Computed values

| compound | symmetry | theory | remark | highest zone-center phonon frequency [cm⁻¹] |
|---|---|---|---|---|
| A15 Mo3Si | Pm-3n | PET-OMat-S (machine-learned potential) | without LO-TO splitting | 325 |